Simulation summary

amorphous InGaZnO_x (In/Ga/Zn molar ratio 4/2/3), O atom (neighbours Ga at 1.86 Å (which has 3 O), In at 2.10 Å (5 O), In at 2.32 Å (5 O), In at 2.54 Å (6 O); 2.24 Å from the defect) at an O vacancy (charge +1; the missing O was bonded to 2 In and 1 Ga; nearest metals Ga at 1.7 Å, In at 2.0 Å, In at 2.1 Å, In at 3.1 Å and Ga at 3.2 Å); LAK on r2SCAN geometries (remark: a learned potential made the glass; this form is never the stable one in HSE06); s-orbital spin population in the atom's PAW sphere 0.007 electrons; on-site p spin magnetisation within the PAW radius 0.048 electrons
5-layer stack of WSe2 in AbA BcB CbC AcA CaC stacking, stacking notation starts at the bottom, capitals mark anions; HSE06 on r2SCAN+rVV10 geometries (remark: not checked against measurements); E_CBM(0.53 Γ→K) − E_vac (top side) -3.590 eV; layer-resolved CBM weight (layer 1, numbered bottom to top) 6 %; layer-resolved CBM weight (layer 2, numbered bottom to top) 18 %; layer-resolved CBM weight (layer 3, numbered bottom to top) 28 %; layer-resolved CBM weight (layer 4, numbered bottom to top) 32 %; layer-resolved CBM weight (layer 5, numbered bottom to top) 16 %
Co (Fm-3m), C diffusing interstitially, ferromagnetic state, highest-energy saddle for three-dimensional migration, C–Co coordination number 6; RPBE; Bader charge on C -0.84 e; Bader atomic volume of carbon 7.9 Å³; μ(C) 0.09 μ_B; change in total magnetic moment relative to the perfect crystal -3.1 μ_B
OSiO adspecies on the Si termination of CoSi2(111); rev-vdW-DF2 (remark: this method missed its lab check); energy of formation from H2O(g), SiH4(g) and H2(g) -2.43 eV
reaction Al(iPr-amd)Cl2* → Al(iPr-amd)Cl* + Cl* on Al-terminated θ-CuAl2(001), iPr-amd: N,N'-diisopropylacetamidinate; rev-vdW-DF2; breaking Al-Cl bond distance at the TS 3.92 Å; magnitude of the imaginary frequency at the transition state in the rigid-slab approximation 27 cm-1; net adsorbate charge at the transition state from Bader analysis -1.99 e; zero-point energy correction to the forward activation energy -0.02 eV
amorphous SiO2 with 4.1 OH per nm², carrying the product of O-H* + Ru(C6H6)(chd) → O-Ru(C6H6)(chd·H)*, reaction Ru(C6H6)(chd·H)* + H2 → RuH(C6H6)(chd·H)* + H* (with that H on an atom that held the fragment, and then RuC12H16 leaves to the gas), in-plane cell area 1.45 nm², pressure of the gas 10 Pa; transition-state theory on optB88-vdW//r2SCAN+rVV10 (remark: not checked against measurements; a lower path may exist; an upper limit; one patch of a glass that a learned potential made; the precursor's own reaction is doubtful; the reference surface relaxed to a lower form; the slab has a lower form; with estimated vibrations); common logarithm of the net per-site reaction rate in s⁻¹ at 150 °C, competition from other reactions ignored -9.4; common logarithm of the net per-site reaction rate in s⁻¹ at 250 °C, competition from other reactions ignored -6.0; common logarithm of the net per-site reaction rate in s⁻¹ at 350 °C, competition from other reactions ignored -3.7; common logarithm of the net per-site reaction rate in s⁻¹ at 450 °C, competition from other reactions ignored -2.1
amorphous InGaZnO_x (In/Ga/Zn molar ratio 2/1/1), O atom (bonded to 3 In; to 4 In without the defect; 3.04 Å from the defect) at an O vacancy holding one H (charge -1; as H on metal; the missing O was bonded to 3 In and 1 Zn; nearest metals Ga at 1.6 Å, In at 1.7 Å, In at 2.4 Å, Zn at 3.0 Å and In at 3.6 Å); HSE06 on r2SCAN geometries (remark: such values missed their lab check; a learned potential made the glass; metals trap two of the electrons, and in HSE06 such forms are almost never as stable as charge +1); nuclear quadrupole coupling constant C_Q of ¹⁷O -5.62 MHz
Pt (Fm-3m), glide on (111) with slip vector 1/2[1-10]; LDA on r2SCAN geometries (remark: not checked against measurements); unstable stacking fault energy γ_usf with in-plane relaxation also allowed 340 mJ/m²
gas-phase reaction Zn(OEt)2 + NH3 → Zn(NH2)(OEt) + EtOH; ωB97M-V//PBE0-D3(BJ) (remark: not checked against measurements); ΔH_rxn at 298 K 14.5 kJ mol⁻¹; Δ_rG (298 K, 1 bar) 6 kJ mol⁻¹; Δ_rG (500 K, 1 bar) -2 kJ mol⁻¹; Δ_rG (700 K, 1 bar) -11 kJ mol⁻¹
intermediate in the aqueous cleavage of the Ti-N bond of Ti(OH)3-NHTi(OH)3 (a cluster model of the oxidised surface of a nitride of Ti) by H2PO4⁻, 3 further explicit waters, etchant at 1 mol/L, a path on which the metal first binds the new group; at this point: with the bond whole and a new group other than water on the metal; ωB97M-V/SMD//B3LYP-D4; Ti–N(leaving group) Wiberg bond index 0.47; charge of the central Ti in Knizia's intrinsic atomic orbital scheme 1.40 e; leaving N atom charge (IAO) -0.95 e
gas-phase dissociative electron attachment e⁻ + SnMe2Br2 → SnMeBr2 + CH3⁻; PBE0-D3(BJ)//ωB97X-D3(BJ) (remark: not checked against measurements); thermochemical threshold E_th(0 K) 2.82 eV
Ca,Mo-codoped polar orthorhombic HfO2 (Pca2₁) with 6.25% Ca and 6.25% Mo on the cation sites, fully relaxed (zero stress), one Hf28Ca2Mo2O64 SQS realization, single ferroelectric domain, Voigt axes 1 ∥ long lattice vector and 3 ∥ P counted from fluorite; r²SCAN (remark: not checked against measurements); elastic stiffness constant C44 86 GPa; elastic stiffness constant C55 78 GPa; elastic stiffness constant C66 117 GPa
non-crystalline SiCN hydrogenated to 39 at.% H (cell formula Si36N22C28H54), reaction Si-H + HF → Si-F + H2 of one molecule with one Si-H bond, at one 1.49 Å bond picked for a low transition state, with the attacked Si bonded to 1 H, 2 N and 1 C, and the leaving H to 1 Si, with the molecule beside it, before it reacts; r2SCAN+rVV10 (remark: the glass is a bond-switching model); distance of the departing hydrogen atom from the attacked silicon atom 1.51 Å; distance from the molecule-derived F to the attacked Si site 3.53 Å; distance between the F of the molecule and the transferred H 0.95 Å; d(H_leaving–H_transferred) 1.41 Å
atomic bromine adsorbed on Si-terminated TaSi2(10-12); detailed balance with unit sticking on optB88-vdW//rev-vdW-DF2 (remark: the same calculation in rev-vdW-DF2 missed its lab check on binding energies); log10 k_des (s⁻¹) at 200 °C -18.6; log10 k_des (s⁻¹) at 300 °C -12.9; log10 k_des (s⁻¹) at 400 °C -8.9
non-crystalline InGaZnO4 with 6.9 surface OH per nm², reaction O-H* + O-Mg(C5H5)* → (O)2Mg* + CpH (later ligand exchange; following O-H* + MgCp2 → O-Mg(C5H5)* + CpH; the grafted Mg is bonded to one O and one OH of the surface), 1.16 nm² surface cell; HSE06-D3(BJ)//r2SCAN+rVV10 (remark: not checked against measurements; one patch of a glass that a learned potential made); ΔE_rxn (separated products, best site found) 0.83 eV
Al8Mo3 (C2/m), V(Al), lattice parameter β = 101 deg; r2SCAN + transition-state theory with r2SCAN vibrations (remark: this method missed its lab check on diffusion in compounds); log10 D_d ∥ a (defect diffusivity in cm²/s, T = 300 °C) -11.4
the aqueous cleavage of the Si-Cl bond of SiH3-Cl by F⁻, 3 further explicit waters, etchant at 1 mol/L, associative path; ωB97M-V/C-PCM//B3LYP-D4 (remark: this method missed its lab check; no saddle was found, so a constrained structure stands in for it; in ωB97M-V/SMD it lies below a neighboring minimum, so is no barrier from that side); ΔG‡(TS1) vs. separated reactants (Si–F formation, 25 °C) 31.6 kJ mol⁻¹
reaction Al(CH3CH(CH2)CH3)2(EtCp)* → Al(CH3CH(CH2)CH3)2* + (EtCp)* on Al-terminated RuAl(100); rev-vdW-DF2 (remark: this method missed its lab check; no saddle, and the path may rise further; the top lies below the separated reactants or products); energy of the highest point on the proposed path relative to the adsorbed reactant 0.05 eV; highest energy on the proposed pathway, relative to the vapor-phase reactant -1.93 eV
gas-phase reaction InMe2(NMe2) → InMe(NMe2) + Me; r2SCAN-D4//PBE0-D3(BJ) (remark: not checked against measurements); ΔH_diss(298 K) of the bond 240.7 kJ mol⁻¹
TiPtSi (Pnma), r²SCAN geometry, b < a < c setting; r2SCAN + SOC + Boltzmann transport with a constant relaxation time (remark: the same calculation in r2SCAN missed its lab check on Hall coefficients for a constant mean free path; a component's sign depends on the scattering that is assumed); ordinary R_H (B ∥ a, B → 0, 295 K) -40.3 ×10⁻¹⁰ m³/C; low-field ordinary Hall constant at 295 K for a field applied along the b direction (positive if hole-like) 53.8 ×10⁻¹⁰ m³/C; low-field ordinary R_H (295 K, H ∥ c) -12.3 ×10⁻¹⁰ m³/C; direction-averaged initial slope dρ_H/dB of the ordinary Hall resistivity at 295 K (negative if electron-like) 0.393 ×10⁻¹⁰ m³/C
Sn on Ga's site with added H near the interface of amorphous HfO2 on amorphous InGaZnO4, 6.2 Å into the amorphous InGaZnO4 from interface 1; HSE06 (remark: one site in one model; not checked against measurements); binding energy of H relative to a free H atom (positive if bound), charge state +1 before and after binding 1.66 eV; energy released on binding a free H atom, with the Fermi level at the valence-band maximum of amorphous InGaZnO4 5.19 eV; energy released on binding a free H atom, with the Fermi level at mid-gap of amorphous InGaZnO4 3.88 eV; hydrogen binding energy (positive when bound, relative to the free atom) for E_F at the bottom of the conduction band of amorphous InGaZnO4 2.57 eV
(110) facet of CsCl-type RuSi, Ru/Si-terminated, with adsorbed N(CH3)2, surface cell area 0.97 nm²; rev-vdW-DF2 (remark: the surface itself rearranges; a forced packing, past saturation); φ (coverage 7.2 nm⁻²) 3.33 eV; Δq_Bader per adsorbate (mean, negative for electron gain) at 7.2 nm⁻² -0.71 e
Σ13 (320)[001] symmetric tilt grain boundary in CsCl-type IrAl; r2SCAN + Landauer transport (remark: this method missed its lab check on pure metals' clean boundaries; may not be converged); areal resistance 7.47 fΩ m²; mean reflection coefficient for electrons 69.9 %; specific Landauer conductance (per unit area) 0.09358 ×10¹⁵ S/m²
gas-phase oxidative addition Rh(MeCp) + HCl → RhH(MeCp)Cl; PW6B95-D3(BJ)//ωB97X-D3(BJ) (remark: the same calculation in ωB97M-V missed its lab check on transition metals' reaction enthalpies); Δ_rH(298 K) -192.3 kJ mol⁻¹
theta-Al2O3, V(Al)–F(O), lowest-energy structure taken separately for each charge; DD-r2SCAN (remark: not checked against measurements); (2−/−) double acceptor level above the valence band 3.12 eV; ∂(ε(-1/-2) − E_VBM)/∂P 5 meV/GPa; pressure coefficient of E_C − ε(-1/-2) 40 meV/GPa
WSi2 (I4/mmm), Cl(i); r²SCAN (remark: not checked against measurements; may not be converged with the cell's size); formation energy relative to the most stable Cl site in the extreme W-rich limit, where a native defect has zero formation energy 6.35 eV; formation energy relative to the most stable Cl site in the extreme Si-rich limit, where a native defect has zero formation energy 6.07 eV; E_f − E_f,min for Cl sites at mid-range chemical potentials 4.97 eV
TiSi2 (Fddd), Mg(Ti), Δμ_i ≤ 0 and vacancy E_f ≥ 0 as the only bounds on the rich limits, no limits from other compounds; RPBE on r2SCAN geometries (remark: not checked against measurements); Mg impurity formation energy in the Ti-rich limit, referenced to bulk Mg 2.88 eV; Mg impurity formation energy in the Si-rich limit, referenced to bulk Mg 1.33 eV
clean tungsten (110) surface, Mo(CO)6 adsorbed on a full inhibitor layer of 2,2,6,6-tetramethyl-3,5-heptanedione (enol) (bound by Hthd → C11H19O2* + ½ H2; 1.3 per nm²), less one molecule per cell,, 1.48 nm² supercell; r2SCAN+rVV10 (remark: the adsorbed molecule has taken so much charge that it has all but reacted); shortest distance from the molecule's C to the surface's W 2.02 Å; h(Mo) of the precursor above the uppermost heavy atom of the unperturbed layer -2.1 Å; Bader charge of the adsorbate -3.46 e
wurtzite AlN alloyed with In and Lu at 8.33% and 8.33% of the cation sites, respectively, fully relaxed Al40In4Lu4N48 supercell, one special quasi-random structure; r²SCAN; static k value perpendicular to the c-axis at fixed strain 8.54; static dielectric constant parallel to c at constant strain, ε_∥^S 10.21
gas-phase reaction Ru(PF3)5 → Ru(PF3)4 + PF3; RPBE//PBE0-D3(BJ) (remark: the same calculation in ωB97M-V missed its lab check); Δ_rH(298 K) 105.5 kJ mol⁻¹
gas-phase dissociative electron attachment e⁻ + RuCpEt(CO) → RuEt(CO)⁻ + Cp; ωB97M-V//ωB97X-D3(BJ) (remark: not checked against measurements; a ground state's spin is unsure); thermochemical threshold E_th(0 K) 3.41 eV
gaseous ClO2F⁺, doublet, in loosely held pieces, cation of: fluorodioxochlorine; ωB97X-D3(BJ); Hirshfeld charge q(Cl) 0.85 e; per-atom O Hirshfeld charge 0.04 e; Hirshfeld charge q(F) 0.06 e; Hirshfeld ρ_s(Cl) 0.00; Hirshfeld atomic spin population of each O 0.00; Hirshfeld ρ_s(F) 1.00